Computed values

Within HSE06, Ga3Ge2O14Pb3Sb in P321, trigonal is found to have a theoretical max. energy gap near EF of 3.873 eV and a theoretical E_LUMO − E_HOMO of 3.873 eV.

Neutral V_O in lanthanum yttrium oxide (LaYO3) in P-6m2, hexagonal (30-site supercell) was studied in PBEsol (remark: doubtful: the moment doesn't fit the electron count, so bands are partly filled on this k-mesh), where its theoretical max. energy gap near EF equals 1.713 eV and its theoretical E_LUMO − E_HOMO equals 0.000 eV.

In the lab, SrCu2O2 (I41/amd) shows a band gap of 3.2 eV (p-type). Within HSE06, strontium copper oxide (SrCu2O2) in I41/amd, tetragonal is found to have a theoretical max. energy gap near EF of 3.224 eV and a theoretical E_LUMO − E_HOMO of 3.224 eV.

Within B3LYP, ordered In0.125Ga0.875P0.75As0.25 in Cm, monoclinic is found to have a theoretical max. energy gap near EF of 1.831 eV and a theoretical E_LUMO − E_HOMO of 1.831 eV.